According to r2SCAN+rVV10, F6O4PbZr3 (#225) (at 12 gigapascals) has a hole effective mass (harmonic mean over directions) of 0.807 m0.
At the PW91 level, AgCuNiSn (F-43m) (+0.5% biaxial strain in the (001) plane) shows an electronic DOS in a window of about ±0.2 eV centered on the Fermi energy of 0.414 states/eV per atom, a Fermi-surface average of vF of 8.071 10⁵ m/s, a total energy per atom referenced to zero strain of 0.104 meV atom⁻¹ and an average in-plane stress (tensile positive) of 0.235 GPa.
According to rev-vdW-DF2, PdPtSi4Ti2 (#6) (-2% axial strain in the [010] direction) has an electronic DOS in a window of about ±0.2 eV centered on the Fermi energy of 0.416 states/eV per atom.
At the HSE06 hybrid DFT level, Cu2O (#224) shows a computed lowest direct bandgap of 2.131 eV. Measurements on it find a band gap of 2.2 eV (0 K).
At the r2SCAN meta-GGA level, CaGeHgSb2 (#187) shows a cell length a of 4.547 Å, a unit-cell parameter c of 17.17 Å, a mass density of 6.014 g/cm³, an average nearest-neighbour interatomic distance of 2.824 Å, a shortest Hg nearest-neighbour distance of 2.788 Å and a longest Hg bond length in the first coordination shell of 2.868 Å.
According to SevenNet-0 (machine-learned potential), CErInNb (#186) has an E_f of -0.49 eV atom⁻¹.
According to LAK, CGe3 (#115) has an electronic DOS in a window of about ±0.2 eV centered on the Fermi energy of 0.044 states/eV per atom.
At the PBE+D3(BJ) level, MoTe4W (#6) (ε_biax = -1% in the (001) plane) shows a computed E_gap of 0.00 eV.